DFT results

rev-vdW-DF2//r²SCAN+rVV10 gives N2 adsorbed on GaN(0001), with OH on three in four of the top Ga atoms and H2O on the rest (coverage 0.95 per nm², intact) (remark: not checked against measurements; the slab has an unscreened polarization field; the surface is metastable, as it has a lower form) a ΔE$_{ads}$ (negative means binding) of -0.11 eV.

rev-vdW-DF2 predicts that Si$_{3}$H$_{8}$ on MnP-type RhSi(011) (axes b < a < c), Si termination, precovered with 7.6 Cl per nm² (simulation cell of 1.58 nm² in the surface plane) (remark: this method missed its lab check on clean surfaces; an adsorbed state may be short-lived) has a binding energy to the surface (negative if bound) of -0.37 eV.

rev-vdW-DF2 gives Al(CH$_{3}$CH(CH$_{2}$)CH$_{3}$)2Cl on Al-terminated D0_23 ZrAl$_{3}$(110) (remark: this method missed its lab check; some starts fell apart, so it may be short-lived) a binding energy to the surface (negative if bound) of -1.65 eV and a reaction energy to form it from solid aluminum and gaseous CH$_{4}$, HCl and H$_{2}$ of 2.36 eV.

r²SCAN+rVV10//rev-vdW-DF2 predicts that Co(CH$_{2}$CHCH$_{2}$)(CO)$_{3}$ on Si-terminated CoSi$_{2}$(111) with 16.1 preadsorbed Si atoms per nm² (simulation cell of 1.49 nm² in the surface plane) (remark: the same calculation in rev-vdW-DF2 missed its lab check on clean surfaces) has a binding energy to the surface (negative if bound) of -1.22 eV.